The band of the C-H stretch of CH2 bonded to C and N (the lower in wavenumber of 2 such; one mode per cell) at the reacting site after the step O-H* + Hf(NEtMe)4 → O-Hf(NEtMe)3* + HNEtMe on amorphous SiO2 with 4.1 OH per nm² (1.5 nm² cell) was studied in rev-vdW-DF2 (remark: one small patch, and a learned potential made the glass; the product may have lower forms), where its mean length of the bonds involved in the stretch equals 1.112 Å.
The band of the N-C stretch of CH3 bonded to N (mixed with the C-C stretch of CH3 bonded to C; 2 modes per cell) at the reacting site after the step Si-H* + Hf(NEtMe)4 → Si-Hf(NEtMe)3* + HNEtMe on H-saturated Si(100)-2×1 (two H per dimer, one on each Si) (lateral cell size 1.2 nm²) was studied in rev-vdW-DF2 (remark: the product may have lower forms), where its mean length of the bonds involved in the stretch equals 1.460 Å.